[transition-state theory on rev-vdW-DF2//r2SCAN+rVV10 (no better than guessing on published processes)] clean Mo(110) compared with amorphous SiO2 with an OH density of 4.1 nm⁻², initial uptake of MoCl5 after the inhibitor (dimethylamino)trimethylsilane (100 Pa; a full layer wherever it stays), 10 Pa precursor partial pressure (remark: this method missed its lab check on sticking probabilities; first steps on ideal surfaces, not a film's selectivity; one patch of a glass that a learned potential made; the slab has a lower form; this approach missed its lab check on selectivity; uptake on Mo(110) may be too high): log10(R_Mo(110)/R_SiO2) for uptake at 250 °C = 17.3